1. amorphous InGaZnO4 (cooled at 270 K/ps), Ga atom (bonded to 4 O; to 5 O without the defect; 2.36 Å from the defect) at an O vacancy (charge 0; the missing O was bonded to 2 In and 1 Ga; nearest metals In at 1.7 Å, In at 2.1 Å, Ga at 2.4 Å, Ga at 3.1 Å and Ga at 3.4 Å): LAK on r2SCAN geometries (remark: such values missed their lab check; a learned potential made the glass; the structure isn't a minimum in HSE06) NQCC C_Q for Ga-71 -19.1 MHz
2. amorphous indium gallium zinc oxide with an atomic ratio of In:Ga:Zn = 2:2:1, Ga atom (bonded to 4 O; 2.67 Å from the defect) at interstitial H (charge -1; as H on metal; nearest metals Zn at 1.6 Å, In at 2.1 Å, Ga at 2.7 Å, In at 2.8 Å and In at 3.3 Å): HSE06 on r2SCAN geometries (remark: such values missed their lab check; a learned potential made the glass; usually not the lowest form at this charge; includes a lasting rearrangement of the glass; the sign means little, as η is near 1) NQCC C_Q for Ga-71 -30.1 MHz